First-principles data

substitutional Mn at the Ru site of the Σ5 (210)[001] symmetric tilt grain boundary in CsCl-type RuAl, most stable site, one solute atom per 1.19 nm² by DFT-r2SCAN => closest Mn-Al separation at the solute atom 2.48 Å, closest Mn-Ru separation at the solute atom 2.53 Å, Bader charge on the Mn solute atom 0.55 e, Hirshfeld magnetic moment of the manganese solute 3.51 Bohr magnetons, site volume of the Mn solute from Voronoi tessellation 15.0 Å3
Mn substituting for Sc at the coincidence interface of Al3Sc(111) with two sheets of graphene, most stable site, one solute atom per 0.87 nm², matched at 3:16 surface cells, rotated by 30°, graphene strained by 1.8% and 1.8% by r2SCAN+rVV10 (remark: an idealized interface, with no sites tried inside the graphene) => closest Mn-Al separation at the solute atom 2.65 Å, Bader charge on the Mn solute atom -0.12 e, Hirshfeld magnetic moment of the manganese solute 3.48 Bohr magnetons, site volume of the Mn solute from Voronoi tessellation 19.5 Å3